When a Si atom (bonded to 1 H at 1.55 Å, 1 O at 1.73 Å and 3 Si at 2.41 to 2.46 Å; bonded to the added H; 0.6 Å into the Si from the interface) at interstitial H (charge -1; 0.3 Å into the Si from the interface) in a stack of SiO2/Si(110) is calculated with HSE (remark: one small model of the interface), the intrinsic-atomic-orbital (IAO) charge of Si (ground state) is 0.47 e.
We ran rev-vdW-DF2 on Pd_Si in Mo3Si(110) (Si-terminated, top-plane site) and found that its height of Pd above the clean surface's top atoms is 0.31 Å, its displacement of Pd from the lattice site is 0.34 Å, its distance from Pd to the nearest Mo is 2.74 Å, its Bader charge of Pd is -0.56 e and its largest displacement of a host atom is 0.13 Å.